| compound | symmetry | case | method | remark | electron affinity [eV] |
|---|---|---|---|---|---|
| Au1 Ba2 N1 | R-3m, #166 | (11-20) surface plane, film thickness 14.0 Å | WC | - | 1.7 |
| AgTl3Te2 | P21/c | (100) surface, 9.9 Å film | DFT-PBEsol | - | 3.7 |
| In1 S4 Tl5 | C2/m, #12 | free-standing 2D crystal, 1 ML | DFT (LDA) | - | 4.2 |
| As1 Cu1 S1 Si1 | R3m, #160 | (11-20) surface plane, film thickness 7.5 Å | v2-sregTM | - | 4.7 |
| Cu2CdGeSe4 | Pmn21 | (010) surface, 13.7 Å film | HISS | - | 4.5 |
| RbCaCO3F | P-6m2 | (11-20) surface, 12.8 Å film | GAM | - | 1.6 |
| Pb2CdSeTe2 | P3m1 | (11-20) surface, 6.6 Å film | WC | - | 4.2 |
| Bi1 H1 Sr1 Zn1 | P3m1, #156 | (11-20) surface plane, film thickness 6.7 Å | DFT-HSE06 | - | 2.7 |
| Ga2 S1 Se1 | P2/m, #10 | free-standing 2D crystal, 2-layer slab | r2SCAN+D4 | - | 3.7 |
| Ag1 Ba1 Bi1 | P4/nmm, #129 | (100) surface plane, film thickness 10.0 Å | DFT-HSE06 | - | 2.8 |
| C2 Cs1 N5 | C2/c, #15 | (001) surface plane, film thickness 15.0 Å | optB88-vdW | - | 2.4 |
| copper trifluoride (CuF3) | - | free-standing 2D crystal | DFT-r2SCAN | - | 8.4 |
| Ge3 Sn1 | P2/m, #10 | (100) surface plane, H-passivated thin film, t = 6.8 Å | WC | doubtful: a label or description may not fit the structure that was computed | 4.2 |
| CdGa2GeO6 | C2/c | (001) surface, 10.5 Å film | DFT-HSE06 | - | 4.8 |
| KTaN2 | I-42d | (110) surface, 6.1 Å film | DFT-PBEsol | - | 2.7 |
| BaN6 | P21/m | (010) surface, 4.3 Å film | DFT-HSE06 | - | 1.7 |